DFT results

DFT (r2SCAN) gives Mo on Si's site at the Lomer edge dislocation in Si [Fd-3m] (Burgers vector 1/2⟨110⟩, line along ⟨110⟩, glide plane (001), core structure: 5/7 ring, one defect per 15.4 Å of line) (remark: the crystal between the cell's cores is strongly sheared) a d<sub>NN</sub>(Mo) at the dislocation core, q = 0 of 2.46 Å, a Löwdin Q(Mo), core site, charge state 0 of 0.35 e, a local magnetic moment of Mo at the dislocation core, charge state 0 (Hirshfeld partitioning) of 1.42 μ_B, a distance of the lowest-energy site from the dislocation core centre, charge state 0 of 6.1 Å and an excess Voronoi volume of its most stable site in the clean dislocation core, for charge state 0 of -0.7 %.
DFT (r2SCAN) predicts that an added Mo atom in a-GeS<sub>2</sub> (charge state +2, ground-state site in each structural model, averaged over models) (remark: this method missed its lab check; a learned potential made the glass; the guest binds to a flaw of the glass in some cells; charge or spin leaves the guest in some cells; an electronic state is unsure) has a NN distance around Mo of 2.31 Å.
DFT (r2SCAN) gives an added Mo atom in a-Y<sub>2</sub>O<sub>3</sub> (charge state +4, ground-state site in each structural model, averaged over models) (remark: this method missed its lab check; a learned potential made the glass) a NN distance around Mo of 1.90 Å.